Computed values

## GdAsTe (Pnma, orthorhombic)
r2SCAN+rVV10 results
nearest-neighbour spacing d(As–As): 2.61 angstrom
distance between the nearest gadolinium and arsenic atoms: 3.01 angstrom
distance between the nearest gadolinium and tellurium atoms: 3.12 angstrom

## Ba2NiPd3Sn4 (P-4m2)
r²SCAN results
distance between the nearest nickel and tin atoms: 2.64 angstrom
distance between the nearest palladium and tin atoms: 2.64 angstrom
distance between the nearest barium and nickel atoms: 3.54 angstrom

## Hg19Cs5 (I4/m, tetragonal)
r²SCAN results
nearest-neighbour spacing d(Hg–Hg): 3.05 angstrom
distance between the nearest cesium and mercury atoms: 3.76 angstrom

## BiSr6P2I3 (C2/m, monoclinic)
r2SCAN+rVV10 results
distance between the nearest strontium and phosphorus atoms: 3.01 angstrom
distance between the nearest strontium and bismuth atoms: 3.21 angstrom
distance between the nearest strontium and iodine atoms: 3.43 angstrom

## Cd3Au (P63cm, hexagonal)
r²SCAN results
distance between the nearest gold and cadmium atoms: 2.78 angstrom

## CrCu2Rb2Te4 (C2/m, monoclinic)
r2SCAN+rVV10 results
distance between the nearest copper and tellurium atoms: 2.60 angstrom
distance between the nearest chromium and tellurium atoms: 2.77 angstrom
distance between the nearest rubidium and tellurium atoms: 3.59 angstrom

## CeNa2Cs2O4 (C2/m, monoclinic)
r²SCAN results
distance between the nearest sodium and oxygen atoms: 2.20 angstrom
distance between the nearest cerium and oxygen atoms: 2.23 angstrom
distance between the nearest cesium and oxygen atoms: 3.04 angstrom

## ZnAgPt2 (P4/mmm, tetragonal)
r²SCAN results
distance between the nearest platinum and zinc atoms: 2.63 angstrom
nearest-neighbour spacing d(Ag–Ag): 2.84 angstrom

## FePd9Sb2 (P4/mmm)
r²SCAN results
distance between the nearest iron and palladium atoms: 2.73 angstrom
nearest-neighbour spacing d(Pd–Pd): 2.73 angstrom
distance between the nearest palladium and antimony atoms: 2.80 angstrom

## NiCrTi2 (Fm-3m, cubic)
r²SCAN results
distance between the nearest titanium and chromium atoms: 2.59 angstrom
distance between the nearest titanium and nickel atoms: 2.59 angstrom

## U2LiK3Te6 (C2/m, monoclinic)
r2SCAN+rVV10 results
distance between the nearest uranium and tellurium atoms: 3.07 angstrom
distance between the nearest lithium and tellurium atoms: 3.14 angstrom
distance between the nearest potassium and tellurium atoms: 3.45 angstrom

## C12H8Br2N2O2Os (Pc, monoclinic)
r2SCAN+rVV10 results
distance between the nearest hydrogen and carbon atoms: 1.08 angstrom
distance between the nearest carbon and oxygen atoms: 1.15 angstrom
distance between the nearest nitrogen and carbon atoms: 1.34 angstrom
distance between the nearest osmium and carbon atoms: 1.86 angstrom
distance between the nearest osmium and bromine atoms: 2.54 angstrom

## Au2SrGe2 (P4/nmm, tetragonal)
r²SCAN results
distance between the nearest gold and germanium atoms: 2.55 angstrom
distance between the nearest strontium and germanium atoms: 3.41 angstrom

## RuMnSr2O6 (I4/m, tetragonal)
r2SCAN+U results
distance between the nearest manganese and oxygen atoms: 1.91 angstrom
distance between the nearest ruthenium and oxygen atoms: 1.95 angstrom
distance between the nearest strontium and oxygen atoms: 2.60 angstrom

## ZrIn2HgBr6 (R3, rhombohedral)
r2SCAN+rVV10 results
distance between the nearest zirconium and bromine atoms: 2.61 angstrom
distance between the nearest indium and bromine atoms: 3.18 angstrom
distance between the nearest mercury and indium atoms: 3.29 angstrom

## GdK2RbF6 (C2/m, monoclinic)
r²SCAN results
distance between the nearest gadolinium and fluorine atoms: 2.22 angstrom
distance between the nearest potassium and fluorine atoms: 2.61 angstrom
distance between the nearest rubidium and fluorine atoms: 2.72 angstrom

## ScAuLa2Te5 (Cmc21, orthorhombic)
r2SCAN+rVV10 results
distance between the nearest gold and tellurium atoms: 2.69 angstrom
distance between the nearest scandium and tellurium atoms: 2.85 angstrom
distance between the nearest lanthanum and tellurium atoms: 3.22 angstrom

## PtSe2Br2 (C2/m, monoclinic)
r2SCAN+rVV10 results
nearest-neighbour spacing d(Se–Se): 2.40 angstrom
distance between the nearest platinum and bromine atoms: 2.48 angstrom

## Sc4BBi2 (I4/mmm)
r²SCAN results
distance between the nearest scandium and boron atoms: 2.30 angstrom
distance between the nearest scandium and bismuth atoms: 3.04 angstrom

## YTbRb2S4 (P2/m, monoclinic)
r2SCAN+rVV10 results
distance between the nearest yttrium and sulfur atoms: 2.76 angstrom
distance between the nearest terbium and sulfur atoms: 2.77 angstrom
distance between the nearest rubidium and sulfur atoms: 3.30 angstrom

## Ti4Nb3Al9 (P4/mmm)
r²SCAN results
nearest-neighbour spacing d(Al–Al): 2.81 angstrom
distance between the nearest titanium and aluminum atoms: 2.81 angstrom
distance between the nearest titanium and niobium atoms: 2.81 angstrom

## Ga3Sc10As3 (P-62m, hexagonal)
r²SCAN results
distance between the nearest scandium and arsenic atoms: 2.72 angstrom
distance between the nearest scandium and gallium atoms: 2.73 angstrom

## La6P3TeS2 (C2/m, monoclinic)
r2SCAN+rVV10 results
distance between the nearest lanthanum and phosphorus atoms: 2.90 angstrom
distance between the nearest lanthanum and sulfur atoms: 3.02 angstrom
distance between the nearest lanthanum and tellurium atoms: 3.17 angstrom

## C6H4ClN3O4 (P21)
r2SCAN+rVV10 results
distance between the nearest hydrogen and nitrogen atoms: 1.01 angstrom
distance between the nearest carbon and hydrogen atoms: 1.08 angstrom
distance between the nearest oxygen and nitrogen atoms: 1.22 angstrom
distance between the nearest carbon and nitrogen atoms: 1.32 angstrom
nearest-neighbour spacing d(C–C): 1.37 angstrom
distance between the nearest carbon and chlorine atoms: 1.72 angstrom

## Ca3Ce2PaN6 (C2/m)
r²SCAN results
distance between the nearest protactinium and nitrogen atoms: 2.33 angstrom
distance between the nearest cerium and nitrogen atoms: 2.46 angstrom
distance between the nearest calcium and nitrogen atoms: 2.57 angstrom

## CrUB4 (Pbam, orthorhombic)
r²SCAN results
nearest-neighbour spacing d(B–B): 1.72 angstrom
distance between the nearest chromium and boron atoms: 2.26 angstrom
distance between the nearest uranium and boron atoms: 2.61 angstrom

## InNb4B2S (P-6m2, hexagonal)
r²SCAN results
distance between the nearest niobium and boron atoms: 2.23 angstrom
distance between the nearest niobium and sulfur atoms: 2.56 angstrom
distance between the nearest niobium and indium atoms: 3.05 angstrom

## KPbTiCl6 (Cc)
r2SCAN+U+rVV10 results
distance between the nearest titanium and chlorine atoms: 2.37 angstrom
distance between the nearest lead and chlorine atoms: 2.80 angstrom
distance between the nearest potassium and chlorine atoms: 3.06 angstrom

## IBr3Cl2 (C2/c, monoclinic)
r2SCAN+rVV10 results
distance between the nearest bromine and chlorine atoms: 2.40 angstrom
distance between the nearest iodine and bromine atoms: 2.57 angstrom

## Cs3Cr2Br7 (I4/mmm)
r2SCAN+U+rVV10 results
distance between the nearest chromium and bromine atoms: 2.61 angstrom
distance between the nearest cesium and bromine atoms: 3.60 angstrom

## ordered Ba0.5Sr1.5Ir (C2/m, monoclinic)
r2SCAN+rVV10 results
nearest-neighbour spacing d(Ir–Ir): 2.42 angstrom
distance between the nearest strontium and iridium atoms: 2.97 angstrom
distance between the nearest barium and iridium atoms: 3.13 angstrom

## PaIn3Sr2Se6 (C2/m, monoclinic)
r2SCAN+rVV10 results
distance between the nearest protactinium and selenium atoms: 2.77 angstrom
distance between the nearest strontium and selenium atoms: 3.08 angstrom
distance between the nearest indium and selenium atoms: 3.14 angstrom